Simulation summary

BiTlF6 (R-3); r2SCAN (remark: doubtful: it relaxed to a cell whose proportions differ from the given one's by over 8%); low-frequency dielectric constant: 10.8
BeZn3S4 (R3m), +1.6% uniaxial strain along [1-100]; r2SCAN (remark: without LO-TO splitting); maximum zone-center phonon frequency (no LO-TO splitting): 594 cm⁻¹